Simulation summary

Q: What does PBE give for LiSc in P4/mmm (remark: doubtful: the cell and its end members may not have kept one structure)?
A: The energy of mixing from Sc and Li in the Fm-3m structure is 230.8 meV/atom.

Task: estimate the PBE result for Li3Sc in Pm-3m (remark: doubtful: the cell and its end members may not have kept one structure).
Answer: energy of mixing from Sc and Li in the Fm-3m structure 251.7 meV/atom